DFT results

With rev-vdW-DF2, we obtain for the reaction HfHCpN* → HfHN* + (Cp)* on Hf/N-terminated HfN(100) (remark: DFT didn't follow the whole path) a d(Hf–C) at the transition state for the bond being cleaved of 2.50 Å, an imaginary frequency of the transition state (magnitude, rigid slab) of 80 cm^-1, a q_Bader(ads) at the TS of -1.03 e and a ZPE difference between transition state and initial state of -0.09 eV.